We ran r²SCAN+rVV10//rev-vdW-DF2 on the reaction SiH4* → SiH3* + H* on Si-terminated NbSi2(10-12) precovered with 16.9 Nb per nm² (1.53 nm² cell) (remark: not checked against measurements; the surface itself rearranges; the layer rearranges into a lower form than its reference; an adsorbed state may be short-lived; it may split as it lands; the layer is metastable) and found that its reaction energy at infinite separation of the adsorbed species is -0.92 eV. We ran optB88-vdW//rev-vdW-DF2 on the reaction Ir(C2H4)2(Cp)* + H* → Ir(C2H4)2* + CpH* on Ir(211) (remark: this method puts whole depositions too far uphill; an adsorbate's ring lies on the surface, and has nearly left its metal) and found that its reaction energy at infinite separation of the adsorbed species is -0.59 eV. We ran RPBE//rev-vdW-DF2 on the reaction Al(N(CH3)2)3* + ZrCpCl3* → Al(N(CH3)2)3Cl* + ZrCpCl2* on Al-terminated D023-ZrAl3(110) (remark: this method puts whole depositions too far uphill) and found that its reaction energy at infinite separation of the adsorbed species is -0.04 eV. When the reaction Cu(P(CH3)3)(acac)* + O* → Cu(P(CH3)3)* + CH3C(O)2CHC(CH3)O* on Cu(111) (acac: acetylacetonate) is calculated with RPBE//rev-vdW-DF2 (remark: this method puts whole depositions too far uphill), the reaction energy at infinite separation of the adsorbed species is 0.68 eV.